DFT results

| Formula | Symmetry | Functional | Directionally averaged hole effective mass (harmonic mean) [m₀] |
|---|---|---|---|
| InAlSO$_{2}$ | P1, triclinic | WC | 1.401 |